C15 ZrMo2 (Fd-3m), r2SCAN structure by r2SCAN + spin-orbit coupling + Boltzmann transport with a constant mean free path (remark: the same calculation in r2SCAN missed its lab check) -> apparent carrier density from the size of the mean Hall coefficient at 295 K 31.1 ×10²² cm⁻³, Hall mobility at 295 K per nm of mean free path 0.167 cm²/(V s)
orthorhombic Ta5B6 (Cmmm), r2SCAN structure, axes a < c < b by PBEsol + Boltzmann transport with a constant mean free path (remark: the same calculation in r2SCAN missed its lab check) -> apparent carrier density from the size of the mean Hall coefficient at 295 K 2.24 ×10²² cm⁻³, Hall mobility at 295 K per nm of mean free path 2.20 cm²/(V s)
monoclinic Nb7As4 (C2/m), r2SCAN structure, axes b < c < a by LAK + Boltzmann transport with a constant mean free path (remark: the same calculation in r2SCAN missed its lab check) -> apparent carrier density from the size of the mean Hall coefficient at 295 K 7.28 ×10²² cm⁻³, Hall mobility at 295 K per nm of mean free path 0.385 cm²/(V s)
hexagonal SnTaS2 (P6_3/mmc), r2SCAN structure by HSE06 + Boltzmann transport with a constant mean free path (remark: the same calculation in r2SCAN missed its lab check; may not be converged; so anisotropic that a polycrystal's value can lie far from the mean) -> apparent carrier density from the size of the mean Hall coefficient at 295 K 1.44 ×10²² cm⁻³, Hall mobility at 295 K per nm of mean free path 1.66 cm²/(V s)
orthorhombic Ca3Au (Pnma), r2SCAN structure, axes c < a < b by r2SCAN + Boltzmann transport with a constant mean free path (remark: this method missed its lab check; the bands' parts of the mean Hall coefficient nearly cancel, so unequal scattering could change even its sign) -> apparent carrier density from the size of the mean Hall coefficient at 295 K 4.11 ×10²² cm⁻³, Hall mobility at 295 K per nm of mean free path 0.699 cm²/(V s)
trigonal YGaI (P-3m1), r2SCAN structure by r2SCAN + spin-orbit coupling + Boltzmann transport with a constant mean free path (remark: the same calculation in r2SCAN missed its lab check; without dispersion, so weakly bound layers or chains may lie too far apart; so anisotropic that a polycrystal's value can lie far from the mean) -> apparent carrier density from the size of the mean Hall coefficient at 295 K 0.453 ×10²² cm⁻³, Hall mobility at 295 K per nm of mean free path 1.30 cm²/(V s)
Zr2NiAs2 (P63/mmc), r2SCAN structure by r2SCAN + Boltzmann transport with a constant mean free path (remark: this method missed its lab check) -> apparent carrier density from the size of the mean Hall coefficient at 295 K 0.236 ×10²² cm⁻³, Hall mobility at 295 K per nm of mean free path 5.82 cm²/(V s)
CaAuIn2 (Cmcm), r2SCAN structure, axes a < c < b by r2SCAN + spin-orbit coupling + Boltzmann transport with a constant mean free path (remark: the same calculation in r2SCAN missed its lab check) -> apparent carrier density from the size of the mean Hall coefficient at 295 K 8.42 ×10²² cm⁻³, Hall mobility at 295 K per nm of mean free path 0.352 cm²/(V s)